The Ge<sub>Hf</sub> defect in tetragonal HfSiO<sub>4</sub> (hafnium silicate) (I4<sub>1</sub>/amd, tetragonal) (q = +1, S = 1/2, approximately C1 symmetry) was studied in PBEsol on HSE06 geometries, where its spin population summed over all Ge atoms equals 0.00 electrons, its spin population summed over all Hf atoms equals -0.01 electrons, its spin population summed over all O atoms equals 1.03 electrons and its spin population summed over all Si atoms equals -0.01 electrons.

Within r2SCAN on HSE06 geometries, Nb on Ge's site in diamond-cubic Ge (Fd-3m) (at the measured lattice, charge -1, spin 1, about Td symmetry) (remark: a mean over unlike nuclei or directions) is found to have a spin population summed over all Ge atoms of 0.46 electrons and a spin population summed over all Nb atoms of 1.54 electrons.

Within r2SCAN on HSE06 geometries, the Ir<sub>Si</sub> defect in zinc blende SiGe (chemically ordered alloy, defect charge 0, spin state S = 1/2, approximate point group C3v) is found to have a spin population summed over all Ge atoms of 0.43 electrons, a spin population summed over all Ir atoms of 0.28 electrons and a spin population summed over all Si atoms of 0.29 electrons.

Within r2SCAN on HSE06 geometries, N on O's site next to N on O's site in rutile GeO2 (P42/mnm) (charge +1, spin 1/2, about C1 symmetry) (remark: this charge is never the stable one) is found to have a spin population summed over all Ge atoms of 0.03 electrons, a spin population summed over all N atoms of 0.79 electrons and a spin population summed over all O atoms of 0.17 electrons.